Calculated properties

With PET-OMAD-S (machine-learned potential), we obtain for the (101̄0) surface plane of AuCuSb₂ in P3̄m1 (d_slab = 11.1 Å) a surface energy of 0.51 J/m2.
With DFT-PBEsol, we obtain for the point defect In_Sn in cubic K₂Sn₂O₃ (site fraction 1/8) (remark: doubtful) a net spin moment of the cell of 0.406 μB and a largest spin moment on one atom of 0.087 μB.
Calculations on the (100) surface plane of ordered In₀.₈Ga₀.₂Sb in I4̄m2 (d_slab = 4.6 Å) with DFT-r2SCAN yield a mean distance to the nearest neighbour of 2.746 Å, a distance between the film's outermost nuclei of 3.109 Å and a shortest distance between two atoms of 2.611 Å.
Calculations on Ge₃Si₁₁ in Cm with LAK yield a calculated widest gap near the Fermi level of 1.042 eV and a calculated gap between filled and empty levels of 1.042 eV.